First-principles data

Rb2GeCl5Br (I4mm) by DFT-PBEsol → bulk modulus K 13 GPa
ordered In0.8Al0.2As (No. 160) by DFT-PBEsol → bulk modulus K 58 GPa
Au1 Br1 Rb2 (No. 225) by DFT-PBEsol → bulk modulus K 16 GPa
Al3 Mo2 (No. 43) by PET-OMAD-S (machine-learned potential) → bulk modulus K 153 GPa
Pd5Ag4 (I4/mmm) by MACE-MPA-0 (machine-learned potential) → bulk modulus K 114 GPa
Hg4 S4 Te1 Zn1 (No. 44) by PET-MAD-S 1.6 (machine-learned potential) → bulk modulus K 54 GPa
In5GaAs2Sb4 (P3m1) by DFT-PBEsol → bulk modulus K 46 GPa
Se2 Te1 Zn3 (No. 156) by DFT-PBEsol → bulk modulus K 59 GPa
As2 Hf1 Ru2 Zr1 (No. 115) by DFT-HSE06 → bulk modulus K 168 GPa
N5 Sc1 Y4 (No. 87) by DFT-PBEsol → bulk modulus K 176 GPa
TiSiC2 (Cm) by DFT-PBEsol → bulk modulus K 191 GPa
TiNi2Pt2 (C2/m) by DFT-PBEsol → bulk modulus K 238 GPa
InBi2Te (P-1) by PET-OMat-S (machine-learned potential) → bulk modulus K 13 GPa
ordered W0.25Mo0.75S2 (No. 187) by DFT (LDA) → bulk modulus K 67 GPa
Cd3 Hg1 S1 Te3 (No. 156) by Stillinger-Weber (force field) → bulk modulus K 47 GPa
Ba2Zn3 (R-3m) by MACE-MPA-0 (machine-learned potential) → bulk modulus K 18 GPa